| compound | space group | theory | remark | mixing energy relative to Sn<sub>3</sub>Se<sub>4</sub> and Pb<sub>3</sub>Se<sub>4</sub> in the R-3m structure [meV per atom] |
|---|---|---|---|---|
| monoclinic SnPb<sub>5</sub>Se<sub>8</sub> | No. 12 | LDA | doubtful: it includes the strain energy of another functional's geometry | 14.36 |